First-principles data

formula; space group; case; method; remark; result
interstitial C near the interface of SiO2 on 4H-SiC(1-100); -; 1.2 Å into the amorphous SiO2 from interface 2, bonded to 1 C + 3 Si at charge +2, bonded to 4 Si at charge -2; TASK; "one site in one model; includes a wider rearrangement of the stack; the defect moves or rebonds away from this site; not converged with the cell's size; the same calculation in HSE06 missed its lab check"; "effective correlation energy U (charge 0) 0.42 eV; effective correlation energy U (charge -1) 1.51 eV"
I transfer to the surface (TaI5* → TaI4* + I*) on the Si-terminated TaSi2(10-12) slab with a preadsorbed Cl layer of 7.9 atoms nm⁻²; -; 1.53 nm² cell; rev-vdW-DF2; "this method missed its lab check on clean surfaces' barriers; the surface itself rearranges; the layer rearranges into a lower form than its reference; an adsorbed state may be short-lived; counts from the reactant's rearranged layer; the top may be too high, as its layer is in a higher form than the reactant's; may include a further rebuilding of the surface; only an estimate, as no saddle converged"; activation barrier from the adsorbed reactant 0.83 eV
zinc blende Zn0.67Mg0.33O with Sc on 4.17% of the cation sites and compensating vacancies on 2.08% of the cation sites; -; stress-free, one quasi-random Zn29Mg16Sc2O48 cell; DFT (PBEsol); the same calculation in HSE06 missed its lab check; computed band gap (counting any defect levels) 1.21 eV
monolayer boron phosphide on a polar monolayer of α-In2Se3-type Ga2Se3; -; 2×2 on √3×√3 cells, rotated by 30°, the polar layer strained to fit, the polar layer's dipole away from boron phosphide, which lies on its sixfold side; HSE06 on r2SCAN+rVV10 geometries; not checked against measurements; computed band gap 1.03 eV
Zn4SeS3; P-43m; interstitial Al, an ordered alloy; DFT (r2SCAN); -; "Bader charge of the Al atom (defect charge +3) 2.38 e; Bader charge of the Al atom (defect charge -1) 1.72 e"
unmodified tungsten (110); -; ordered monolayer of the sulfonic acid C18H38O3S (R-SO3H → RSO3* + ½ H2, R = octadecyl), 4.04 molecules per nm², 2 per cell; rev-vdW-DF2; not checked against measurements; "reaction energy per molecule (from the uncoated surface and the gas, negative if favourable) -3.84 eV; reaction energy per area (from the uncoated surface and the gas, negative if favourable) -15.5 eV/nm²; work function of the uncoated surface 5.06 eV"
Sn-on-Ga substitutional defect near the amorphous Al2O3/amorphous InGa3Zn2O8 heterointerface; -; 1.1 Å into the amorphous InGa3Zn2O8 from interface 1, at a site bonded to 4 O; TASK; "one site in one model; shallow levels aren't counted"; stable charge across the gap of amorphous InGa3Zn2O8 1 e
amorphous oxide of Ga and Zn in the atomic ratio 1:2; -; "Ga atom (with a share of the trapped electrons; neighbours O at 1.86, 1.93 and 2.00 Å; nearest metal Zn at 2.60 Å; 1.72 Å from the defect) at an O vacancy (charge 0; the missing O was bonded to 1 Ga and 3 Zn; nearest metals Zn at 1.5 Å, Ga at 1.7 Å, Zn at 2.2 Å, Zn at 2.2 Å and Zn at 3.3 Å)"; r2SCAN ΔSCF; "not checked against measurements; a learned potential made the glass"; core-level Ga 2p binding-energy shift (relative to its element's mean in the defect-free film) -0.36 eV
amorphous oxide of Ga and Zn in the atomic ratio 2:1; -; "Ga atom (bonded to 4 O; 2.79 Å from the defect) at interstitial H (charge +1; as a hydroxyl; nearest metals Zn at 2.4 Å, Ga at 2.4 Å, Ga at 2.6 Å, Zn at 2.6 Å and Ga at 2.8 Å)"; LAK on r2SCAN geometries; "such values missed their lab check; a learned potential made the glass; includes a lasting rearrangement of the glass"; quadrupole coupling C_Q of ⁷¹Ga 17.5 MHz
aqueous [Ga(CH2N5)(CH3N5)(OH)2(H2O)]; -; "trigonal bipyramidal, singlet, ligand bound by 2 ring N, protonated at ring N; ligand, in any protonation state: 5-aminotetrazolate"; ωB97M-V/SMD//B3LYP-D4 with no outer waters; -; "HOMO energy -9.323 eV; LUMO energy (may be a diffuse state) 0.629 eV; continuum solvation energy -185.2 kJ/mol; dipole moment 9.69 D"
Pca2₁ ZrO2 with 3.12% Y on cation sites and 1.56% H on anion sites; -; stress-free, one quasi-random Zr31YO63H cell; r2SCAN+rVV10; -; "effective coordination number of Y 6.9; mean bond length of Y 2.253 Å; effective coordination number of Zr 6.7; mean bond length of Zr 2.146 Å; effective coordination number of O 3.4; mean bond length of O 2.147 Å"
Ge(110) with one H bonded to every outermost Ge atom; -; etch step (*Ge)(*GeH)2Ge• + HCl(g) → (*Ge)(*GeH)2GeCl + H(g) (the dangling bond taking Cl from HCl), 1.36 nm² cell; HSE06-D3(BJ)//r2SCAN+rVV10; not checked against measurements; "adsorption energy before reaction (negative if bound) -0.26 eV; reaction energy (from the separated reactants to the separated products) 0.67 eV"
rutile TiO2; P42/mnm; Os on Ti's site, charge +1, spin 3/2, about D2h symmetry, nucleus: Ti with 6 O at 1.93 to 2.00 Å, 3.59 Å from the atom with the most spin, mean of 4 alike; hybrid DFT (HSE06); hardly checked against measurements for such a metal; "isotropic ⁴⁷Ti hyperfine coupling a -0.91 MHz; axial ⁴⁷Ti hyperfine coupling b (A∥ = a + 2b) -0.20 MHz"
ZrCp(NMe2)3 adsorbed on α-cristobalite SiO2(101) with 4.9 F per nm²; -; coverage 0.61 per nm², reacted: split into ZrC9H17N2F (with F from the surface, unbound) and C2H6N (on Si), 1 Zr-N bond opened; ωB97M-V//r2SCAN+rVV10; "not checked against measurements; other products may be lower"; reactive adsorption energy from the gas (negative if exothermic) -1.51 eV
Si0.5Ge0.5(100), with OH on each dimer's Si and H on its Ge, on alternate sides of the row; -; "O atom (in C5H13AlO; bonded to C and Al, and to Si of the surface) of reacted AlMe2(OiPr) (turned into C5H14AlO2 (with OH from the slab, on Si)), coverage 0.82 per nm²"; r2SCAN ΔSCF on r2SCAN+rVV10 geometries; "not checked against measurements; one random arrangement of the alloy; other products may be lower"; "core-level O 1s binding-energy shift (relative to O bonded to C and Al in gaseous AlMe2(OiPr)) 0.19 eV; initial-state part of the O 1s shift (relative to O bonded to C and Al in gaseous AlMe2(OiPr)) 2.23 eV; final-state (screening) part of the O 1s shift (relative to O bonded to C and Al in gaseous AlMe2(OiPr)) -2.04 eV"
reaction intermediate of NiCl2 + AlI3 → NiClI + AlClI2 (ligand exchange, gas phase); -; triplet, with both the old and the new bonds; ωB97X-V; -; "Ni-Cl distance (bond that the reaction breaks) 2.41 Å; Ni-Cl Mayer bond order (bond that the reaction breaks) 0.46; Al-I distance (bond that the reaction breaks) 2.57 Å; Al-I Mayer bond order (bond that the reaction breaks) 0.83; Ni-I distance (bond that the reaction forms) 2.71 Å; Ni-I Mayer bond order (bond that the reaction forms) 0.55"